crystal, case, functional, remark, free-to-bound emission linewidth at 0 K (electron capture in charge state +1) [eV], free-to-bound emission linewidth at 0 K (hole capture in charge state 0) [eV]
GaSb, "oxygen-for-antimony substitution, net spin 0 μB at charge +1 and 1 μB at charge 0", HISS, one charge is never the lowest (negative U); such values missed their lab check, 0.05, 0.16